Simulation summary

crystal & symmetry & system & theory & result \\
\hline
NiAuIn$_2$ & P2/m & (100) biaxial strain, ε = -0.75% & GGA-PBEsol & DOS within ~0.4 eV of E$_F$ 0.385 states/eV per atom; average of the two in-plane principal stresses (tension taken as positive) -0.812 GPa \\
ZrFe$_6$Si$_6$ & Cmmm & uniaxial strain ∥ [1$\bar{1}$00]: +0.75% & r²SCAN & DOS within ~0.4 eV of E$_F$ 0.651 states/eV per atom; largest local magnetic moment (spin contribution) 2.020 μ_B \\
BaPbNb2O6 & P4/mmm & P4/mmm order with 67% unlike pairs & DFT-LDA & DOS within ~0.4 eV of E$_F$ 0.291 states/eV per atom \\
HfNbTi$_2$O$_8$ & Pmmm & (001) biaxial strain, ε = +2% & GGA-PBEsol & DOS within ~0.4 eV of E$_F$ 0.442 states/eV per atom; elastic strain energy 14.54 meV/atom; average of the two in-plane principal stresses (tension taken as positive) 10.28 GPa \\